Computed values

2H-MoTe2 (space group P63/mmc), Co on Mo's site | r2SCAN+rVV10 with HSE06 band edges (remark: less sure for a partly filled d or f shell; a charge may not be stable; this method missed its lab check) | E(-/2-) - E_VBM: 1.16 eV | E_CBM - E(-/2-): 0.03 eV
HCOOH* decomposition to HCOO* and H* on the (0001) face of ruthenium carrying 2.5 acetylacetonate groups per square nanometer, 1.59 nm² cell, acac: acetylacetonate | harmonic transition-state theory on rev-vdW-DF2 (remark: this method missed its lab check on clean surfaces' barriers; any barrier to entering the layer is left out) | log10 of the reactive sticking probability at 300 °C, assuming no blocking by the layer: -0.5
Nb(110) surface, no adsorbates or surface termination groups, reaction H2 → H* + H* (dissociative adsorption), 1.23 nm² cell | rev-vdW-DF2//r2SCAN+rVV10 (remark: not checked against measurements) | product energy referenced to the separated reactants: -1.69 eV | energy of the product at the best site found, relative to the separated reactants: -1.80 eV
amorphous oxide of In and Ga in the atomic ratio 2:1, O atom (bonded to 4 In; to 3 In and 1 Ga without the defect; 2.27 Å from the defect) at an O vacancy (charge +2; the missing O was bonded to 4 In; nearest metals In at 1.8 Å, In at 2.3 Å, In at 2.5 Å, In at 2.8 Å and Ga at 3.5 Å) | r2SCAN (remark: such values missed their lab check; a learned potential made the glass; includes a lasting rearrangement of the glass) | C_Q (e²qQ/h) of ¹⁷O: 5.13 MHz | quadrupolar asymmetry parameter η_Q: 0.83
bilayer of ZrSSe (S-Zr-Se from the bottom) in AbC BcA stacking, sites lettered from the bottom, anions in capitals | LDA (remark: not checked against measurements) | E_v vs. top-surface vacuum level: -5.936 eV | conduction band minimum relative to the top vacuum level: -5.664 eV
w-aluminum nitride, nearest-neighbor Mg_Al–C_N pair, charge -1, spin 1/2, about C3v symmetry, nucleus: Al with 4 N at 1.88 to 1.90 Å, 4.25 Å from the atom with the most spin, mean of 6 alike | PBEsol on HSE06 geometries (remark: the isotropic part lacks core polarization) | a_iso(²⁷Al): 1.11 MHz | axial part b of the aluminum-27 hyperfine interaction (A∥ = A_iso + 2b): 0.51 MHz
baddeleyite (zirconium oxide), nearest-neighbor V_O–Ga_Zr pair, charge 0, spin 1/2, on the O site with 3 Zr at a mean 2.09 Å, about C1 symmetry, nucleus: O with 4 Zr at 2.11 to 2.28 Å, 4.97 Å from the atom with the most spin | r2SCAN on HSE06 geometries (remark: this charge is never the stable one; in a test radical the isotropic part was over 25% off the all-electron value) | a_iso(¹⁷O): -6.79 MHz | axial component of the ¹⁷O hyperfine tensor, (A∥ − A_iso)/2: -1.12 MHz
adsorbate-free Co (0001) facet, C atom (bonded to 2 N, and to Co of the surface) of intact adsorbed 1,3-dimethylimidazol-2-ylidene, coverage 1.19 per nm² | RPBE ΔSCF on r2SCAN+rVV10 geometries (remark: not checked against measurements) | core-level C 1s binding-energy shift (relative to C bonded to 2 N in gaseous IMe, after adding the adsorbate-free surface's work function): 0.39 eV
amorphous SiO2 surface at a coverage of 4.1 Si-CH3 groups per nm², surface O atom (bonded to Si, and to Hf of the adsorbate; 1.0 Å below the adsorbate-free surface's top heavy atom) beside reacted Hf(OiPr)4 (split into C9H21HfO3 (on O) and C3H7O (on Si)), coverage 0.34 per nm² | r2SCAN ΔSCF on r2SCAN+rVV10 geometries (remark: its lab check passed, but had no case like this; one small patch, and a learned potential made the glass; other products may be lower) | BE(O 1s) relative to E_vac of the surface prior to adsorption (single-line experimental calibration): 535.95 eV | O 1s CLS relative to the substrate component: -1.39 eV | O 1s initial-state shift vs. the substrate line: -0.93 eV | final-state relaxation term in BE(O 1s) − BE(substrate O 1s): -0.46 eV
a-InGaZnO4 (6.9 OH/nm²), band of the bend of OH bonded to Ga (mixed with the bend of OH bonded to two Zn; the lower in wavenumber of 2 such; one mode per cell) at the reacting site before the step O-H* + O-AlCl2* → (O)2AlCl* + HCl (earlier: AlCl3 monomer binds at O-H and loses Cl as HCl), 1.2 nm² cell | r2SCAN+rVV10 (remark: such values missed their lab check in r2SCAN+rVV10; one small patch, and a learned potential made the glass; other bonds also changed, which the equation doesn't show) | harmonic frequency: 819 cm^-1
the reaction SiH3Cl* → SiH2Cl* + H* on Si-terminated CoSi2(111) precovered with 5.4 Co per nm², 1.12 nm² cell | r2SCAN+rVV10//rev-vdW-DF2 (remark: the same calculation in rev-vdW-DF2 missed its lab check on clean surfaces' barriers; may include the slab's own magnetism; DFT didn't follow the whole path) | reverse activation energy relative to the separately adsorbed products: 0.56 eV | apparent activation energy relative to the gas-phase reactant: -2.40 eV
4H-silicon carbide (space group P63mc), Fe_i, 4H polytype, charge -2 | HSE06 (partly with r2SCAN force constants) + T-matrix (remark: not checked against measurements; the defect's scattering is probably a little low; a charged defect's resonance can depend on the cell's size; from a small supercell, whose images affect the defect strongly) | lowest resonant phonon-scattering frequency, sharp or broad, from the scattering phase shifts: 7.2 THz
the gas-phase dissociative ionization e⁻ + Co(CO)(NO)(PMe3) → Co(CO)(PMe3)⁺ + NO + 2 e⁻ | PBE0-D3(BJ)//ωB97X-D3(BJ) (remark: not checked against measurements) | thermochemical threshold E_th(0 K): 7.47 eV
TiTaN2 (space group I41/amd), H trapped at a vacancy of Ti, H next to 1 N, host N displaced off the lattice sites | RPBE on rescaled r2SCAN geometries (remark: not checked against measurements; the real crystal is probably full of vacancies, unlike this ideal one) | binding energy E_b between the vacancy and the H interstitial (zero-point vibrations omitted, positive if binding is favourable): 1.15 eV | E_b(H–vacancy) for interstitial H (positive = bound, incl. r²SCAN ZPE): 1.10 eV
Ti_i in amorphous LaAlO3, mean over cells' lowest sites | HSE06 on r2SCAN geometries (remark: not checked against measurements; a learned potential made the glass) | E(4+/3+) - E_VBM: 2.99 eV | E(3+/2+) - E_VBM: 4.17 eV
amorphous Ga2O3, O atom (bonded to 3 Ga; 3.63 Å from the defect) at an O vacancy (charge 0; the missing O was bonded to 3 Ga; nearest metals Ga at 1.4 Å, Ga at 1.6 Å, Ga at 2.3 Å, Ga at 3.1 Å and Ga at 3.6 Å) | LAK on r2SCAN geometries (remark: such values missed their lab check; a learned potential made the glass) | C_Q (e²qQ/h) of ¹⁷O: 4.35 MHz
Si-O scission by H3PO4(aq) in SiF3-OSn(OH)3 (Sn silicate cluster), 3 further explicit waters, etchant at 1 mol/L, associative path | ωB97M-V/C-PCM//B3LYP-D4 (remark: this method missed its lab check; the change with temperature is unreliable; the metal has fewer neighbors than in many solids, so may react far more easily than its film; the metal may hold too few waters; forms with a further bridge, which can be much lower, were left out) | log10 of the reaction rate per bond in 1/s from the Eyring equation at 80 °C with 1 M etchant: 5.2 | log10 of the reaction rate per bond in 1/s from the Eyring equation at 160 °C with 1 M etchant: 6.6
tungsten adatom on silver (100) | r2SCAN+rVV10 | nearest Ag neighbor distance in the transition-state geometry of the most favorable hop: 2.68 angstrom | height above the topmost atom of the clean surface at the saddle point of the lowest-barrier hop: 2.11 angstrom | net atomic charge from Bader analysis at the saddle of the easiest hop: 0.21 e | magnitude of the adatom's Hirshfeld spin moment at the transition state of the lowest-barrier hop: 4.55 Bohr magnetons
zinc-blende GaSb (space group F-43m), H on Sb's site, neutral, H relaxed off the site, like an interstitial beside a vacancy, 1e20 defects/cm³ | r2SCAN + T-matrix and Boltzmann transport (remark: this method missed its lab check; rough, as an atom is too loosely held to be harmonic) | avg. phonon-defect relaxation rate 1/τ_def (f = 0.5 THz): 1.2 ns⁻¹ | avg. phonon-defect relaxation rate 1/τ_def (f = 1 THz): 44 ns⁻¹ | avg. phonon-defect relaxation rate 1/τ_def (f = 1.5 THz): 94 ns⁻¹ | avg. phonon-defect relaxation rate 1/τ_def (f = 2 THz): 100 ns⁻¹ | avg. phonon-defect relaxation rate 1/τ_def (f = 3 THz): 180 ns⁻¹
quartz-type germanium oxide, Ni_i, in the growth that favours it most, with chemical potentials relative to the elements of -0.22 eV for Ni | r2SCAN with HSE06 band edges (remark: a lower state may be missing; not checked against measurements) | defect formation energy ΔH_D,q (q = +1, E_F = E_V): -1.79 eV | defect formation energy ΔH_D,q (q = 0, E_F = E_V): 2.92 eV | defect formation energy ΔH_D,q (q = -1, E_F = E_V): 8.34 eV
Si dangling bond back-bonded to two O atoms and one Si atom near the SiO2/Si0.75Ge0.25(110) interface (Si0.75Ge0.25 strained to Si), 1.4 Å into the amorphous SiO2 from interface 1, total charge 0, reaction: Si-H + NH3 → Si-NH2 + H2 | HSE06 + transition-state theory with a kT/h prefactor (remark: one path at one site in one model; an end point may not be fully relaxed; more than one step, with one saddle converged; not checked against measurements) | log10 of the ZPE-corrected reverse rate constant in s⁻¹ at 125 °C: 2.5 | log10 of the ZPE-corrected reverse rate constant in s⁻¹ at 400 °C: 7.0
clean GaP(001) with the (2×4) mixed-dimer reconstruction, reaction Al(CH3)3(g) → Al(CH3)2* + CH3* (dissociative adsorption; Al(CH3)2 goes to the P atom and CH3 to the Ga atom) at the two atoms of one dimer (bare Ga and bare P), 2.36 nm² cell | r2SCAN+rVV10 | Al–P distance for the bond formed in the reaction, in the product: 2.32 angstrom | C–Ga distance for the bond formed in the reaction, in the product: 1.97 angstrom
SiH3N(CH3)2 on Ni/Si-terminated NiSi(111) + 1.9 Me-amd/nm² precoverage, 1.54 nm² cell, Me-amd: N,N'-dimethylacetamidinate | rev-vdW-DF2 (remark: the layer rearranges into a higher form than its reference, and a lower one may exist; an adsorbed state may be short-lived; the search may have missed a lower arrangement of the layer) | minimum bond length from adsorbed-species nitrogen to surface silicon: 1.90 angstrom | minimum bond length from adsorbed-species silicon to surface nickel: 2.40 angstrom | nearest-neighbor distance from adsorbate Si to surface Si: 2.42 angstrom | minimum bond length from adsorbed-species hydrogen to surface nickel: 1.59 angstrom | d_C–N of the adsorbed species: 1.48 angstrom | d_N–Si of the adsorbed species: 2.16 angstrom
amorphous InGaZnO_x (In/Ga/Zn molar ratio 2/1/3), O atom (of a hydroxyl; neighbours Ga at 2.02 Å (which has 6 O), Zn at 2.08 Å (4 O); H at 0.987 Å; 0.99 Å from the defect) at interstitial H (charge +1; as a hydroxyl; nearest metals Zn at 2.3 Å, Ga at 2.5 Å, Ga at 2.6 Å, In at 2.6 Å and In at 2.9 Å) | LAK ΔSCF on r2SCAN geometries (remark: a learned potential made the glass; without the cell's charged background, about 0.2 eV higher per unit of positive charge) | core-electron binding energy shift ΔCEBE of O 1s from the O mean in the defect-free film: 1.34 eV